Computed values

* Co5Ir (P4/mmm), -1% biaxial strain in the (001) plane: OFR2 magnetic moment per atom 1.36 μB per atom
* MgFe2MnN (P4/mmm), -1% biaxial strain in the (001) plane: SOGGA volume 10.5 A^3/atom
* Fr2AsOF5 (I4mm): HSE06 hybrid DFT calculated bandgap 5.18 eV
* C2Cl3N (Cmc21), at 3 GPa: mBEEF directional harmonic mean hole mass ⟨1/m_h*⟩⁻¹ 1.960 mₑ
* Cd2Ti6C (Fm-3m): MACE-MPA-0 (machine-learned potential) bulk modulus 114 GPa
* Ag5Te2Se (C2/c): DFT-LDA (remark: doubtful: it includes the strain energy of another functional's geometry) ΔH_f 0.16 eV/atom
* AgInS2 (silver indium disulfide) (R-3m): DFT (PBEsol) ΔH_f -0.40 eV/atom
* Ti2Co4AlIr (P4/mmm): r2SCAN meta-GGA ΔH_f -0.41 eV/atom